formula  symmetry  case  method  result
Hg$_3$CdTe$_4$  Pmn2$_1$  temp. 300 K  r²SCAN+rVV10  cubic-to-harmonic force ratio in percent at classical thermal displacements 27; percent 4-phonon contribution to τ⁻¹ of heat-carrying phonons 47; percentage of lattice thermal conductivity from wave-like tunnelling 24
Sr$_3$ErRhO$_6$  R-3c  -  r2SCAN  constant-volume specific heat capacity at 298 K 0.362 J/g·K
Cs3Mg2Cl7  I4/mmm  at 300 K  r²SCAN+rVV10  phononic part of the thermal conductivity for heat flow along the crystallographic a axis 1.5 W m⁻¹ K⁻¹; phonon thermal conductivity along b 1.5 W m⁻¹ K⁻¹; κ$_L$ along c 0.58 W m⁻¹ K⁻¹
ZnHfN$_2$  I-42d  -  r2SCAN  wavenumber of the most intense Raman band 622 cm⁻¹; area fraction of the most intense Raman line in per cent 40; absolute Raman scattering efficiency of the strongest line 380 ×10⁻⁹ per cm per sr; total Raman scattering efficiency 950 ×10⁻⁹ per cm per sr; mean ε$_∞$ 6.26
defect chalcopyrite HgAl$_2$Te$_4$  -  temp. 600 K  r²SCAN+rVV10  cubic-to-harmonic force ratio in percent at classical thermal displacements 28; percent 4-phonon contribution to τ⁻¹ of heat-carrying phonons 23; percentage of lattice thermal conductivity from wave-like tunnelling 9
C$_4$H$_4$Li$_2$O$_6$  C222$_1$  -  r²SCAN+rVV10  centroid of the Li-projected phonon DOS 434 cm⁻¹; centroid of the H-projected phonon DOS 1724 cm⁻¹; centroid of the C-projected phonon DOS 939 cm⁻¹; centroid of the O-projected phonon DOS 504 cm⁻¹
AgGa5Se8  P-42m  -  r²SCAN+rVV10  one-dimensional rms displacement of Ag atoms at 298 K 0.160 angstrom; one-dimensional rms displacement of Ga atoms at 298 K 0.106 angstrom; one-dimensional rms displacement of Se atoms at 298 K 0.107 angstrom
SnGe$_4$Te$_4$Se  R3m  -  r²SCAN+rVV10 and r²SCAN  maximum squared thickness-shear coupling factor 26.1 %; maximum e$_{31}$,f 3.17 C m⁻²; largest energy harvesting figure of merit e$_{31}$,f²/ε 8.7 GPa